Q: What does DFT-r2SCAN give for a (110) thin film of Ta4VMo (≈9 Å thick, V → Nb substitution at the outermost V sites)?
A: The work function is 4.8 eV.

Task: estimate the SCAN+rVV10 result for the (100) surface plane of In2Te (Cmcm, no. 63) (8.7 Å thin film) (remark: doubtful).
Answer: work function 4.3 eV

Task: estimate the DFT-r2SCAN result for the (100) surface plane of BaIrRhP2 (I-4m2, no. 119) (7.8 Å thin film) (remark: doubtful: the cells may differ in a second way, such as a distortion that only some of them made, so their differences needn't come from the stated change).
Answer: work function 3.8 eV

Task: estimate the vdW-DF-C09 result for the (010) surface of η-AuSn4 (Ccce) (5.9 Å film).
Answer: work function 3.7 eV

Q: What does DFT-r2SCAN give for the (110) surface plane of Mg3Sc4Ru (P4/mmm, no. 123) (6.8 Å thin film)?
A: The work function is 3.5 eV.

Q: What does DFT-r2SCAN give for the (11-20) surface of Au3Ag2In (P-6m2) (5.9 Å film) (remark: doubtful: the cells may differ in a second way, such as a distortion that only some of them made, so their differences needn't come from the stated change)?
A: The work function is 4.6 eV.

Q: What does DFT-PBEsol give for the (001) surface plane of BaPtGa (P2_13, no. 198) (10.2 Å thin film)?
A: The work function is 3.0 eV.

Task: estimate the TASK result for the (110) surface plane of RhPd5 (P4/mmm, no. 123) (7.7 Å thin film).
Answer: work function 4.6 eV

Q: What does DFT-r2SCAN give for the (110) surface of In4SnTe5 (I4/mmm) (12.4 Å film)?
A: The work function is 4.4 eV.

Task: estimate the DFT-PBEsol result for a (110) thin film of LaYAgCu (≈8 Å thick, Ag → Zn substitution at the outermost Ag sites).
Answer: work function 3.2 eV

Task: estimate the DFT-PBEsol result for the (110) surface of Zr3Ti2Zn (P4/mmm) (6.4 Å film).
Answer: work function 3.9 eV

Task: estimate the DFT-HSE06 result for the (100) surface plane of Ir3RhAl4 (I4/mmm, no. 139) (10.6 Å thin film).
Answer: work function 5.1 eV

Task: estimate the DFT-PBEsol result for the (010) surface plane of Ca2Ir2InSn3 (Cm, no. 8) (8.7 Å thin film).
Answer: work function 4.0 eV

Q: What does DFT-r2SCAN give for the (110) surface plane of TiNb2Mn3 (P4/mmm, no. 123) (8.5 Å thin film) (remark: doubtful)?
A: The work function is 4.5 eV.

Task: estimate the DFT-r2SCAN result for the (001) surface plane of SrPt4Ga2 (P4_2/mnm, no. 136) (10.0 Å thin film).
Answer: work function 4.2 eV

Task: estimate the DFT-r2SCAN result for the (100) surface of Nb4CrN5 (I4/m) (10.3 Å film) (remark: doubtful).
Answer: work function 3.1 eV

Q: What does DFT-HSE06 give for the (10-11) surface plane of Rh2Pd3 (R-3m, no. 166) (9.4 Å thin film)?
A: The work function is 5.0 eV.

Task: estimate the DFT (LDA) result for the (001) surface plane of VIr2 (I4_1/amd, no. 141) (11.5 Å thin film).
Answer: work function 5.4 eV

Q: What does r2SCAN+SOC give for the (100) surface plane of CaRuIrSi2 (I-4m2, no. 119) (4.1 Å thin film)?
A: The work function is 4.2 eV.

Q: What does DFT-HSE06 give for the (11-20) surface plane of PdAg (P-6m2, no. 187) (8.4 Å thin film)?
A: The work function is 4.5 eV.

Q: What does DFT (LDA) give for the (110) surface plane of ScTiNi2 (P4/mmm, no. 123) (8.5 Å thin film)?
A: The work function is 3.7 eV.

Task: estimate the MGGAC result for the (001) surface plane of TiNb2Si6 (C222, no. 21) (19.7 Å thin film).
Answer: work function 4.0 eV

Q: What does DFT-r2SCAN give for the (11-20) surface plane of Hf2GaN (R-3m, no. 166) (9.5 Å thin film)?
A: The work function is 3.4 eV.

Task: estimate the HISS result for the (10-10) surface plane of Hf6In2N (P-3m1, no. 164) (10.8 Å thin film).
Answer: work function 4.2 eV